Simulation summary

Ca3Sn2PbTe6 in C2/m
functional: r2SCAN-L
atomic volume: 33 Å^3/atom

TaRh5 in P-62m
functional: GGA-PBEsol
atomic volume: 14 Å^3/atom